MoSi2-type FeAl2 in I4/mmm, No. 139, (001) facet | r2SCAN meta-GGA (remark: on (001), next to Al) | energy barrier for dissociating gaseous CH4 on the surface (r²SCAN) 1.406 eV | DFT-r2SCAN energy of side-by-side CH4 dissociation products -0.11 eV | r²SCAN transition state energy for dissociative chemisorption of CH4 1.41 eV